First-principles data

* Mg5InGa2 (C222): MACE-MPA-0 (machine-learned potential) maximum phonon frequency at Γ (simulation cell) 237.0 1/cm, E_mix (ref. In3Ga and Mg3Ga, both I4/mmm) -18.25 meV atom⁻¹
* CsTl2H3F6 (C2/m): WC maximum phonon frequency at Γ (simulation cell) 1754 1/cm, E_mix (ref. CsHF2 and TlHF2, both R-3m) -0.325 meV atom⁻¹